formula; case; method; remark; minimum bond length from adsorbed-species titanium to surface aluminum [Å]; minimum bond length from adsorbed-species iodine to surface aluminum [Å]; max. Ti-I bond length (adsorbate) [Å]
TiI4 adsorbed on Al-terminated γ-TiAl(110) precovered with 17.5 Al per nm²; 1.37 nm² of surface per periodic cell; rev-vdW-DF2; "an adsorbed state may be short-lived; it may split as it lands"; 2.71; 2.68; 3.06